Formula	System	Theory	Remark	Result
short-circuited Cu(110)/Hf$_{0.5}$Zr$_{0.5}$O$_{2}$(001)/Cu(110) capacitor with a polar Pca2_1 film	8 cation planes thick, ordered alloy, fcc Cu strained to fit the film, abrupt single-domain model, polarization counted from cubic fluorite, at the interface that the polarization points toward	r2SCAN+rVV10	not checked against measurements; the film reconstructed here	interfacial O–Cu contact density (O in the film, Cu in the electrode) 5.7 per nm²; minimum O(film)–Cu(electrode) interatomic distance d$_{min}$ 2.03 Å; mean contact distance between the film's oxygen and the electrode's copper atoms 2.05 Å; interfacial Hf–Cu contact density (Hf in the film, Cu in the electrode) 13.3 per nm²; minimum Hf(film)–Cu(electrode) interatomic distance d$_{min}$ 2.75 Å; mean contact distance between the film's hafnium and the electrode's copper atoms 3.06 Å
a shorted capacitor of polar (Pca21) ZrO2 (001) between Cu(111) electrodes	8 cation planes thick, fcc Cu strained to fit the film, abrupt single-domain model, polarization counted from cubic fluorite, at the interface that the polarization points away from	r2SCAN+rVV10	not checked against measurements	interfacial O–Cu contact density (O in the film, Cu in the electrode) 15.0 per nm²; minimum O(film)–Cu(electrode) interatomic distance d$_{min}$ 1.94 Å; mean contact distance between the film's oxygen and the electrode's copper atoms 2.04 Å; interfacial Zr–Cu contact density (Zr in the film, Cu in the electrode) 27.5 per nm²; minimum Zr(film)–Cu(electrode) interatomic distance d$_{min}$ 2.95 Å; mean contact distance between the film's zirconium and the electrode's copper atoms 3.37 Å